First-principles data

* Si(100)-(2×1), with one OH and one H on each dimer, and every OH on the same side of the row versus amorphous HfO2 with 6.7 OH per nm², initial uptake of MoO2Cl2 after the inhibitor butanethiol (100 Pa; a full layer wherever it stays), partial pressure of the precursor: 10 Pa: transition-state theory on r2SCAN+rVV10 (no better than guessing on published processes) (remark: this method missed its lab check on sticking probabilities; first steps on ideal surfaces, not a film's selectivity; one patch of a glass that a learned potential made; the limits are for a further step that takes 1 s or no time; this approach missed its lab check on selectivity) lower limit of log10 of the uptake rate on hydroxylated Si over that on HfO2 (250 °C) -2.6, upper limit of log10 of the uptake rate on hydroxylated Si over that on HfO2 (250 °C) 0.9